Calculated properties

Compound; Symmetry; System; Method; Remark; Result; lab value
Si2CGe; Pmn21; -; DFT (PBEsol); -; "unit-cell parameter a 3.358 Å; cell length b 7.188 Å; c lattice constant 4.887 Å"; -
Bi2RuFeO6; R3; Co atom occupying a Ru lattice site, 1/4 substitution; DFT (PBE); not the ground state; "unit-cell parameter a 5.652 Å; c lattice constant 14.01 Å; average distance from the impurity site to the 6 nearest atoms 2.131 Å; relative change in mean atomic volume 0.689 %"; -
Zr2Ir; I4/mcm; -; r2SCAN meta-GGA; -; "unit-cell parameter a 6.507 Å; c lattice constant 5.785 Å"; a = 6.51, c = 5.62 Å (C16)
In3Ga2AlP6; P3m1; -; DFT (PBEsol); -; "unit-cell parameter a 4.003 Å; c lattice constant 19.67 Å"; -
HgZnTe2; P-4m2; In atom occupying a Zn lattice site, x_In = 12.5%; DFT (PBE); -; "unit-cell parameter a 4.550 Å; c lattice constant 6.521 Å; average distance from the impurity site to the 4 nearest atoms 2.886 Å; relative change in mean atomic volume 2.165 %"; -
SnSe2; -; isolated sheet; DFT (PBEsol); -; "unit-cell parameter a 3.804 Å; average nearest-neighbor distance 2.710 Å; thickness excluding van der Waals radii 3.176 Å; avg. distance from Sn to its 6 NNs 2.710 Å"; -
GeSi2O6; C2; H atom occupying an O lattice site (site 2 of 3), x_H = 16.7%; DFT (PBE); -; "unit-cell parameter a 9.881 Å; cell length b 5.029 Å; c lattice constant 5.961 Å; average distance from the impurity site to the 2 nearest atoms 2.012 Å; relative change in mean atomic volume 15.97 %"; -
Sb2SeTe2; R3m; -; PBE+D3(BJ); -; "unit-cell parameter a 4.195 Å; c lattice constant 29.06 Å; density 6.497 g/cc; average nearest-neighbor distance 2.953 Å; mean spacing of neighbouring layers 9.688 Å"; -
Al2TaNbO8; Cmmm; -; r2SCAN meta-GGA; -; "unit-cell parameter a 6.381 Å; cell length b 6.492 Å; c lattice constant 2.989 Å; density 6.113 g/cc; average nearest-neighbor distance 1.938 Å; avg. distance from Nb to its 6 NNs 1.981 Å"; -
Co2HfSi2; I4/mmm; In atom occupying a Si lattice site, x_In = 25%; DFT (PBEsol); -; "unit-cell parameter a 3.780 Å; c lattice constant 9.841 Å; average distance from the impurity site to the 5 nearest atoms 2.449 Å; relative change in mean atomic volume 8.540 %"; -
Ga3Al3As5Sb; P3m1; -; DFT (PBE); -; "unit-cell parameter a 4.106 Å; c lattice constant 20.33 Å"; -
MoSn2S6; R-3; -; rev-vdW-DF2; -; "unit-cell parameter a 6.396 Å; c lattice constant 16.47 Å; density 4.489 g/cc; average nearest-neighbor distance 2.466 Å; mean spacing of neighbouring layers 5.490 Å"; -
Nb2WMo2; I4/mmm; -; DFT (PBE); -; "unit-cell parameter a 3.208 Å; c lattice constant 16.20 Å; density 11.19 g/cc; average nearest-neighbor distance 2.769 Å; minimum nearest-neighbour distance 2.761 Å"; -
AlB2-type YB2; -; Sc atom occupying an Y lattice site, 1/8 substitution; r2SCAN meta-GGA; -; "unit-cell parameter a 3.281 Å; c lattice constant 3.830 Å; average distance from the impurity site to the 12 nearest atoms 2.656 Å; relative change in mean atomic volume -2.009 %"; -
TaMoN2; P-6m2; -; DFT (PBEsol); -; "unit-cell parameter a 2.893 Å; c lattice constant 5.688 Å"; -
KZnLaH6; P3m1; -; DFT (PBEsol); -; "unit-cell parameter a 5.175 Å; c lattice constant 4.189 Å"; -
InTe; I4/mcm; -; DFT (PBEsol); -; "unit-cell parameter a 8.332 Å; c lattice constant 7.051 Å; density 6.579 g/cc; average nearest-neighbor distance 2.998 Å; avg. distance from In to its 4 NNs 3.169 Å"; a = 8.444, c = 7.136 Å (B37), density 6.29 g/cm³ (298 K)
Pb2SSe; P4mm; Sn atom occupying a Pb lattice site (next to 2 S and 4 Se), 1/16 substitution; rev-vdW-DF2; -; "unit-cell parameter a 4.287 Å; c lattice constant 6.078 Å; average distance from the impurity site to the 6 nearest atoms 3.005 Å; relative change in mean atomic volume -0.207 %"; -
Ti4Nb3Al9; P4/mmm; Zr atom occupying a Ti lattice site (site 3 of 3), 1/8 substitution; r2SCAN meta-GGA; -; "unit-cell parameter a 5.651 Å; c lattice constant 8.204 Å; average distance from the impurity site to the 12 nearest atoms 2.894 Å; relative change in mean atomic volume 1.210 %"; -
SnGe7Si4; P3m1; Al atom occupying a Si lattice site (next to 1 Si and 3 Sn), 1/12 substitution; r2SCAN meta-GGA; -; "unit-cell parameter a 3.979 Å; c lattice constant 19.97 Å; average distance from the impurity site to the 4 nearest atoms 2.536 Å; relative change in mean atomic volume 0.354 %"; -
KNbO3; Amm2; W atom occupying a Nb lattice site, 25% W doping, -1% biaxial strain in the (100) plane; DFT (PBEsol); -; "unit-cell parameter a 3.968 Å; cell length b 5.625 Å; c lattice constant 5.641 Å; average distance from the impurity site to the 6 nearest atoms 1.947 Å; relative change in mean atomic volume -0.363 %"; -
InAlPSb; R3m; Be atom occupying an Al lattice site, x_Be = 25%; r2SCAN meta-GGA; -; "unit-cell parameter a 4.198 Å; c lattice constant 20.88 Å; average distance from the impurity site to the 4 nearest atoms 2.406 Å; relative change in mean atomic volume -3.406 %"; -
HfNbO4; P-4m2; Zr atom occupying a Hf lattice site, 1/4 substitution; DFT (PBEsol); -; "unit-cell parameter a 3.547 Å; c lattice constant 5.043 Å; average distance from the impurity site to the 4 nearest atoms 2.085 Å; relative change in mean atomic volume 0.354 %"; -
Ge; P43212; -; DFT (PBEsol); -; "unit-cell parameter a 5.929 Å; c lattice constant 7.001 Å; density 5.881 g/cc; average nearest-neighbor distance 2.490 Å; d_min (non-H atoms only) 2.490 Å"; a = 5.93, c = 6.98 Å (γ, tP12, metastable, decompressed from β-Ge), density 5880 kg/m³ (γ, tP12, metastable, decompressed from high pressure)
InGa5N6; P3m1; -; r2SCAN meta-GGA; -; "unit-cell parameter a 3.243 Å; c lattice constant 15.94 Å"; -
NbMoS2Se2; P-6m2; As substituting for Se, 1 in 8; PBE+D3(BJ); -; "unit-cell parameter a 3.252 Å; c lattice constant 12.45 Å; average distance from the impurity site to the 3 nearest atoms 2.651 Å; relative change in mean atomic volume -0.833 %"; -
beta-GaN; -; -; DFT (PBEsol); -; unit-cell parameter a 4.500 Å; a = 4.52 Å (cubic, 300 K)
CdSn5O6; Pmm2; -; r2SCAN+D3(BJ); -; "unit-cell parameter a 3.787 Å; cell length b 11.34 Å; c lattice constant 4.693 Å; density 6.608 g/cc; average nearest-neighbor distance 2.168 Å; mean spacing of neighbouring layers 4.693 Å"; -
α-ThSi2-type LaSi2; I41/amd; -; r2SCAN meta-GGA; -; "unit-cell parameter a 4.374 Å; c lattice constant 13.70 Å"; a = 4.27, c = 13.74 Å (ThSi2 type)
Ni3Ag3Sn2; P-4m2; Fe substituting for Ni (site 2 of 3), 8.33% Fe; DFT (PBE); -; "unit-cell parameter a 4.345 Å; c lattice constant 6.781 Å; average distance from the impurity site to the 8 nearest atoms 2.710 Å; relative change in mean atomic volume 0.347 %"; -
KNa4Cl5; C2/m; Li atom occupying a Na lattice site (site 1 of 2), 1/12 substitution; r2SCAN meta-GGA; -; "unit-cell parameter a 6.956 Å; cell length b 4.017 Å; c lattice constant 16.75 Å; average distance from the impurity site to the 6 nearest atoms 2.704 Å; relative change in mean atomic volume -1.560 %"; -
Mo2SSe3; P-3m1; Sn atom occupying a Mo lattice site (next to 3 S and 3 Se), 1/12 substitution; r2SCAN+D3(BJ); -; "unit-cell parameter a 3.310 Å; c lattice constant 25.59 Å; average distance from the impurity site to the 6 nearest atoms 2.639 Å; relative change in mean atomic volume 2.264 %"; -